According to DFT (r2SCAN), trigonal Ti2NbC2N (P3m1, trigonal) has a resistivity times mean free path, ρλ (along c) of 15.70 10⁻¹⁶ Ω m². According to WC, orthorhombic Co2MoNb (Cmmm, orthorhombic) has a calculated band gap of 0.00 eV. At the r2SCAN-L level, rhombohedral TaHf2C2 (R-3m, rhombohedral) shows a calculated band gap of 0.00 eV. According to CAM-B3LYP, tetragonal Mn2Cd3SeTe4 (I-4m2, tetragonal) (remark: not the ground state) has a magnetic moment of 1.00 μB per atom. At the DFT-PBEsol level, Ba3S2Te (P-3m1) shows a formation energy of -2.00 eV per atom. At the HSE06+D3 level, PtN2O2 (R-3m) (at 3 GPa) shows a calculated band gap of 3.42 eV. At the r2SCAN+D3(BJ) level, trigonal ordered In0.5Ga0.5S0.25Te0.75 (P3m1, trigonal) shows a volume of 30.7 Å³ per atom. According to PET-OMat-S (machine-learned potential), Pd5Sn (R32) has a formation energy of -0.34 eV per atom. According to r2SCAN+D3(BJ)-ATM, triclinic CuCs3F6 (P-1, triclinic) (P = 4 GPa) has a volume of 18.6 Å³ per atom. At the r2SCAN+rVV10+SOC level, hexagonal CdCsP (P63/mmc, hexagonal) shows an electron effective mass of 0.09 electron masses. According to DFT (r2SCAN), trigonal Ta2PbBa3O9 (P-3m1, trigonal) has a volume of 15.9 Å³ per atom. At the DFT (r2SCAN) level, monoclinic ordered Al0.5In0.5VO4 (C2/m, monoclinic) (remark: doubtful) shows an electron effective mass of 4.85 electron masses. At the optB88-vdW level, rhombohedral ordered PbGeS0.5Te1.5 (R3m, rhombohedral) (remark: doubtful: it includes the strain energy of another functional's geometry) shows a formation energy of -0.30 eV per atom. According to DFT-PBEsol, tetragonal Al3Ru4Ti (I4/mmm, tetragonal) (remark: without LO-TO splitting) has a highest zone-center phonon of 356 cm⁻¹. According to DFT (r2SCAN), cubic AgAuNi2 (Fm-3m, cubic) has a density of 12.66 g/cm³, a mean distance to the nearest neighbour of 2.620 Å, a lattice constant a of 6.051 Å and a mean distance from the Ag site to its 8 nearest neighbours of 2.620 Å. According to DFT (r2SCAN), tetragonal HgNaSbSe4 (I-4, tetragonal) (using the NaHgSbS4 cell parameters) (remark: without LO-TO splitting) has a highest zone-center phonon of 261 cm⁻¹.